Simulation summary

r2SCAN+rVV10 gives initially bare Rh(111), after adsorbing 24.1 F per nm² (0.75 nm² cell) (remark: a rebuilt layer, which a real surface needn't reach; from a provisional projection; r2SCAN+rVV10's magnetism here may be an artefact) an average ICOHP of the intact Rh–Rh back bonds before surface modification, for a lifted surface Rh that binds 6 added F of -1.31 eV and an average ICOHP per intact back bond to Rh on the modified surface (raised surface Rh coordinated by 6 added F) of -0.04 eV.